First-principles data

Formula & Space group & Case & Theory & Lattice thermal conductivity within one 100 nm grain (a) [W/(m K)] & Lattice thermal conductivity within one 100 nm grain (b) [W/(m K)] & Lattice thermal conductivity within one 100 nm grain (c) [W/(m K)] \\
\hline
Ag1 Ir1 O6 Te1 & #163 & at 600 K & r²SCAN & 3.1 & 3.1 & 0.76 \\